We ran DFT-r2SCAN on Zn3AuLa in I4mm and found that its mean net atomic charge of La from Bader analysis is 1.62 e, its mean net atomic charge of Au from Bader analysis is -1.24 e and its mean net atomic charge of Zn from Bader analysis is -0.13 e. We ran r2SCAN+rVV10 on tin ditelluride (SnTe2) in R-3m and found that its mean net atomic charge of Sn from Bader analysis is 0.82 e and its mean net atomic charge of Te from Bader analysis is -0.41 e. When Th2IrI2 in C2/m is calculated with r2SCAN+rVV10, the mean net atomic charge of Th from Bader analysis is 1.82 e, the mean net atomic charge of Ir from Bader analysis is -2.33 e and the mean net atomic charge of I from Bader analysis is -0.65 e. When GaTaO4 in Cmmm is calculated with DFT-r2SCAN, the mean net atomic charge of Ga from Bader analysis is 2.05 e, the mean net atomic charge of Ta from Bader analysis is 3.05 e and the mean net atomic charge of O from Bader analysis is -1.27 e. We ran r2SCAN+rVV10 on K2PdP2 in Cmcm and found that its mean net atomic charge of K from Bader analysis is 0.78 e, its mean net atomic charge of Pd from Bader analysis is -0.23 e and its mean net atomic charge of P from Bader analysis is -0.66 e. We ran DFT-r2SCAN on LaSr in P4/nmm and found that its mean net atomic charge of Sr from Bader analysis is 0.55 e and its mean net atomic charge of La from Bader analysis is -0.53 e. We ran DFT-r2SCAN on Ni3Ir2 in R-3m and found that its mean net atomic charge of Ni from Bader analysis is 0.20 e and its mean net atomic charge of Ir from Bader analysis is -0.29 e. We ran r2SCAN+U on V3NaO7 in C2 and found that its mean net atomic charge of Na from Bader analysis is 0.90 e, its mean net atomic charge of V from Bader analysis is 2.22 e and its mean net atomic charge of O from Bader analysis is -1.08 e. We ran DFT-r2SCAN on Sc2IrIn in P4/mmm and found that its mean net atomic charge of Sc from Bader analysis is 1.51 e, its mean net atomic charge of Ir from Bader analysis is -1.96 e and its mean net atomic charge of In from Bader analysis is -1.06 e. We ran DFT-r2SCAN on Zn2Y5Se2 in Cmce and found that its mean net atomic charge of Y from Bader analysis is 1.49 e, its mean net atomic charge of Zn from Bader analysis is -2.07 e and its mean net atomic charge of Se from Bader analysis is -1.67 e. We ran r2SCAN+U on Fe2Sr3O5Cl2 in I4/mmm and found that its mean net atomic charge of Sr from Bader analysis is 1.61 e, its mean net atomic charge of Fe from Bader analysis is 1.83 e, its mean net atomic charge of O from Bader analysis is -1.37 e and its mean net atomic charge of Cl from Bader analysis is -0.82 e. When Sc6CoBi2 in P-62m is calculated with DFT-r2SCAN, the mean net atomic charge of Sc from Bader analysis is 1.27 e, the mean net atomic charge of Co from Bader analysis is -3.43 e and the mean net atomic charge of Bi from Bader analysis is -2.08 e.